Calculated properties

Ir(111) with a quarter monolayer of O adsorbed at fcc hollows in a (2×2) pattern, C atom (in C4H12NSi; bonded to 3 H and Si; one of 2 alike) of reacted SiMe3(NMe2) (split into C4H12NSi (on Ir and O) and CH3 (on O)), at a coverage of 0.98/nm² | r2SCAN on r2SCAN+rVV10 geometries (remark: other products may be lower) | initial-state Bader charge of C (no core hole): -0.80 e | spread of initial-state C 1s binding-energy shifts over like sites (maximum minus minimum): 0.34 eV
hydroxylated m-HfO2(-111) slab with 2.3 singly coordinated and 2.3 bridge-bonded OH groups per nm² of surface, C atom (in C8H21HfN2O; bonded to 2 H, N and C; one of 4 alike) of the adsorbed product of the step O-Hf(NEt2)3* + H2O → O-Hf(NEt2)2(OH)* + HNEt2 (earlier: Hf(NEt2)4 binds at O-H and loses NEt2 as HNEt2), at a coverage of 0.76/nm² | r2SCAN on r2SCAN+rVV10 geometries (remark: the product may have lower forms) | initial-state Bader charge of C (no core hole): 0.43 e | q_Bader(C) with the core hole (hole charge included): -0.72 e | change in adsorbate Bader electron population from the ground state to the core-hole state (overestimates electron transfer): 0.14 | spread of initial-state C 1s binding-energy shifts over like sites (maximum minus minimum): 0.39 eV
4H-silicon carbide, defect pair of C-site Cl and a missing Si atom, 4H phase, q = -1, Si and C lattice sites with 4 Si–C distances of 1.88–1.89 Å and 4 C–Si distances of 1.88–1.90 Å, respectively | r²SCAN | average partial charge from Bader analysis of 3 carbon atoms 2.4 Å away from the defect center: -2.62 e | average partial charge from Bader analysis of 3 silicon atoms 2.7 Å away from the defect center: 2.68 e | q_Bader(C) for one atom 3.0 Å from the defect center: -2.73 e | average partial charge from Bader analysis of 6 silicon atoms 3.2 Å away from the defect center: 2.74 e | average partial charge from Bader analysis of 3 silicon atoms 3.7 Å away from the defect center: 2.75 e
CoSi (P213), interstitial C, another low site, C next to 3 Co and 3 Si, 1.77 Å from the nearest ideal Si site | r²SCAN | q_Bader(C): -2.05 e | C Bader volume: 9.6 Å^3
β-Si3N4(0001) with 6.0 NH2 and 6.0 NH per nm², C atom (in C5H13O2Si; bonded to 2 H and 2 C) of the adsorbed product of the step N-H* + Si(nPr)(OMe)3 → N-Si(nPr)(OMe)2* + MeOH, coverage 0.67 per nm² | r2SCAN on r2SCAN+rVV10 geometries (remark: the product may have lower forms) | initial-state Bader charge of C (no core hole): 0.04 e | q_Bader(C) with the core hole (hole charge included): -1.07 e | change in adsorbate Bader electron population from the ground state to the core-hole state (overestimates electron transfer): 0.08
(101)-oriented α-cristobalite SiO2 with a single-silanol surface concentration of 4.9 × 10¹⁴ cm⁻², C atom (in C6H17HfN2Se; bonded to 3 H and N; one of 2 alike) of the adsorbed product of the step O-Hf(NEtMe)3* + H2Se → O-Hf(NEtMe)2(SeH)* + HNEtMe (earlier: Hf(NEtMe)4 binds at O-H and loses NEtMe as HNEtMe), at a coverage of 0.61/nm² | r2SCAN on r2SCAN+rVV10 geometries (remark: the product may have lower forms) | initial-state Bader charge of C (no core hole): 0.45 e | q_Bader(C) with the core hole (hole charge included): -0.75 e | change in adsorbate Bader electron population from the ground state to the core-hole state (overestimates electron transfer): 0.09 | spread of initial-state C 1s binding-energy shifts over like sites (maximum minus minimum): 0.26 eV
Ru(0001)-(2×2) with 0.25 ML of O in hcp sites, C atom (bonded to 3 C and Ru; one of 2 alike) of intact adsorbed Ru(EtCp)2, at a coverage of 0.99/nm² | r2SCAN on r2SCAN+rVV10 geometries | initial-state Bader charge of C (no core hole): -0.07 e
pristine CoSi2(111) terminated by a complete Si–Co–Si triple layer, C atom (bonded to O and Mo, and to Co of the surface) of intact adsorbed Mo(CO)6, at a coverage of 0.91/nm² | r2SCAN on r2SCAN+rVV10 geometries (remark: at best metastable, as a reacted form is lower) | initial-state Bader charge of C (no core hole): 0.30 e | q_Bader(C) with the core hole (hole charge included): -0.39 e | change in adsorbate Bader electron population from the ground state to the core-hole state (overestimates electron transfer): 1.15
bare Mo(110), C atom (bonded to H, N and C, and to 2 Mo of the surface) of intact adsorbed pyridine, coverage 0.89 per nm² | r2SCAN on r2SCAN+rVV10 geometries | initial-state Bader charge of C (no core hole): 0.12 e | q_Bader(C) with the core hole (hole charge included): -0.86 e | change in adsorbate Bader electron population from the ground state to the core-hole state (overestimates electron transfer): 0.81
Si(100)-(2×1):F with F–Si–Si–F dimers, C atom (bonded to 3 H and N; one of 2 alike) of intact adsorbed SiMe3(NMe2), at a coverage of 0.85/nm² | r2SCAN on r2SCAN+rVV10 geometries | initial-state Bader charge of C (no core hole): 0.26 e | q_Bader(C) with the core hole (hole charge included): -0.81 e | change in adsorbate Bader electron population from the ground state to the core-hole state (overestimates electron transfer): 0.15
hydroxylated α-Al2O3(0001) surface with 15.3 bridging OH groups per nm², C atom (in C12H27HfO3; bonded to 3 H and C; one of 9 alike) of the adsorbed product of the step O-H* + Hf(OtBu)4 → O-Hf(OtBu)3* + tBuOH, at a coverage of 0.73/nm² | r2SCAN on r2SCAN+rVV10 geometries (remark: the product may have lower forms) | initial-state Bader charge of C (no core hole): 0.00 e | q_Bader(C) with the core hole (hole charge included): -1.12 e | change in adsorbate Bader electron population from the ground state to the core-hole state (overestimates electron transfer): 0.09 | spread of initial-state C 1s binding-energy shifts over like sites (maximum minus minimum): 0.39 eV
clean TiN(100) surface, C atom (bonded to 3 H and C) of intact adsorbed SiMe3(OEt), at a coverage of 0.86/nm² | r2SCAN on r2SCAN+rVV10 geometries (remark: the hole is probably overscreened in this small cell) | q_Bader(C) with the core hole (hole charge included): -1.18 e | change in adsorbate Bader electron population from the ground state to the core-hole state (overestimates electron transfer): 0.62
2H-tungsten disulfide (P6_3/mmc, No. 194), defect pair of S-site C and S-site N, 2H polytype, at the measured lattice, charge -1, atom: C with 1 N at 1.68 Å and 3 W at 2.03 Å, part of the defect | r²SCAN | ground-state partial charge on carbon from Bader analysis: -0.78 e
bare AlN(10-10), C atom (bonded to 2 O, and to N of the surface) of intact adsorbed CO2, coverage 1.08 per nm² | r2SCAN on r2SCAN+rVV10 geometries | initial-state Bader charge of C (no core hole): 2.04 e
clean RuAl(110) surface, C atom (bonded to H, 2 C and Ru; one of 8 alike) of intact adsorbed RuCp2, at a coverage of 1.00/nm² | r2SCAN on r2SCAN+rVV10 geometries (remark: at best metastable, as a reacted form is lower) | initial-state Bader charge of C (no core hole): -0.15 e | spread of initial-state C 1s binding-energy shifts over like sites (maximum minus minimum): 0.08 eV
clean W(110), C atom (in C3H9Si; bonded to 3 H and Si) of the adsorbed product of the step SiMe3(NMe2) → SiMe3* + NMe2*, at a coverage of 0.88/nm² | r2SCAN on r2SCAN+rVV10 geometries (remark: the product may have lower forms) | initial-state Bader charge of C (no core hole): -0.72 e | q_Bader(C) with the core hole (hole charge included): -1.39 e | change in adsorbate Bader electron population from the ground state to the core-hole state (overestimates electron transfer): 0.60
bare GaAs(110), C atom (bonded to 3 H and O) of intact adsorbed MeOH, coverage 0.74 per nm² | r2SCAN on r2SCAN+rVV10 geometries (remark: less sure, as electrons probably drifted into a level that the hole pulls down) | q_Bader(C) with the core hole (hole charge included): -0.61 e | change in adsorbate Bader electron population from the ground state to the core-hole state (overestimates electron transfer): 0.21
pristine surface of amorphous InGaZnO4, C atom (in C2H6N; bonded to 3 H and N; one of 2 alike) of reacted ZrCp(NMe2)3 (split into C9H17N2Zr (on O and Zn) and C2H6N (on Ga)), at a coverage of 0.86/nm² | r2SCAN on r2SCAN+rVV10 geometries (remark: one small patch, and a learned potential made the glass; other products may be lower) | initial-state Bader charge of C (no core hole): 0.37 e | q_Bader(C) with the core hole (hole charge included): -0.79 e | change in adsorbate Bader electron population from the ground state to the core-hole state (overestimates electron transfer): 0.14 | spread of initial-state C 1s binding-energy shifts over like sites (maximum minus minimum): 0.07 eV
ordered Hf0.5Zr0.5O2 (Pc, No. 7), defect pair of O-site C and O-site C, polar orthorhombic phase, Hf and Zr in alternate (001) planes, charge 0, on the O site with 2 Hf at 2.12 to 2.24 Å and 2 Zr at 2.15 to 2.26 Å and the O site with 2 Hf at 2.13 to 2.25 Å and 2 Zr at 2.13 to 2.26 Å, atom: C with 1 C at 1.36 Å, 2 Zr at 2.19 to 2.23 Å and 2 Hf at 2.45 to 2.82 Å, part of the defect | r²SCAN | ground-state partial charge on carbon from Bader analysis: -1.04 e
gaseous benzotriazole, C atom (bonded to H and 2 C; C-C 1.38 to 1.41 Å; the lower in binding energy of 2 such), free molecule | r2SCAN on r2SCAN+rVV10 geometries | initial-state Bader charge of C (no core hole): -0.05 e | q_Bader(C) with the core hole (hole charge included): -1.23 e
gaseous iodomethane (CH3I), C atom (bonded to 3 H and I), isolated molecule | r2SCAN on r2SCAN+rVV10 geometries | initial-state Bader charge of C (no core hole): -0.22 e | q_Bader(C) with the core hole (hole charge included): -1.13 e
beta-gallium oxide (C2/m, No. 12), defect pair of O-site C and a missing O atom, charge +2, on the O site with 4 Ga at 1.87 to 2.08 Å and the O site with 3 Ga at 1.84 to 1.94 Å, atom: C with 1 O at 1.57 Å and 3 Ga at 1.94 to 2.00 Å, part of the defect | r²SCAN | ground-state partial charge on carbon from Bader analysis: -0.73 e
cubic boron nitride, defect pair of B-site C and a missing B atom, charge -2, atom: C with 4 N at 1.39 to 1.57 Å, part of the defect | r²SCAN | ground-state partial charge on carbon from Bader analysis: 1.22 e
OH-terminated anatase TiO2(001) (4.7 terminal OH nm⁻²), C atom (in C9H21O3Ti; bonded to H, O and 2 C; one of 3 alike) of the adsorbed product of the step O-H* + Ti(OiPr)4 → O-Ti(OiPr)3* + iPrOH, at a coverage of 0.78/nm² | r2SCAN on r2SCAN+rVV10 geometries (remark: the real surface's full reconstruction is left out; the product may have lower forms) | initial-state Bader charge of C (no core hole): 0.49 e | q_Bader(C) with the core hole (hole charge included): -0.56 e | change in adsorbate Bader electron population from the ground state to the core-hole state (overestimates electron transfer): 0.12 | spread of initial-state C 1s binding-energy shifts over like sites (maximum minus minimum): 0.23 eV
clean C54-TiSi2(001) slab, C atom (bonded to 3 H and C; C-C 1.50 Å) of intact adsorbed acetylacetone (enol), at a coverage of 0.64/nm² | r2SCAN on r2SCAN+rVV10 geometries (remark: the thin slab distorts; the surface is metastable, as it has a lower form; the hole is probably overscreened in this small cell; a charge-transfer final state, so the main line may lie higher) | q_Bader(C) with the core hole (hole charge included): -1.12 e | change in adsorbate Bader electron population from the ground state to the core-hole state (overestimates electron transfer): 0.41
clean TiC(100) surface, surface C atom (bonded to 5 Ti; level with the surface's top heavy atom; one of 13 alike) | r2SCAN on r2SCAN+rVV10 geometries | initial-state Bader charge of C (no core hole): -1.70 e | q_Bader(C) with the core hole (hole charge included): -1.71 e